Simulation summary

At the r2SCAN level, Ti4C2SbS (P-6m2, No. 187) shows a mean Bader charge (Ti) of 1.58 e, a mean Bader charge (C) of -2.06 e, a mean Bader charge (Sb) of -0.91 e and a mean Bader charge (S) of -1.29 e.